DFT results

In4GaSb3Te3 (Pmm2) by PET-OMat-S (machine-learned potential) -> bulk modulus B_0 24 GPa
ordered Hf₀.₅Zr₀.₅B₂ (Pmmm) by PET-OMAD-S (machine-learned potential) -> bulk modulus B_0 229 GPa